Computed values

crystal; system; method; shortest adsorbate–surface H–Cu distance (H of the adsorbate, Cu of the surface) [angstrom]; Δz of the precursor's Ru from the undisturbed layer's top heavy atom, positive above it [angstrom]; Bader charge of the adsorbate [e]
bare Cu(111); "tricarbonyl(trimethylenemethane)ruthenium adsorbed on a full inhibitor layer of HCOOH (bound by HCOOH → CHO2* + ½ H2; 6.7 per nm²), less one molecule per cell,, 1.48 nm² cell"; r2SCAN+rVV10; 2.80; 2.8; 0.00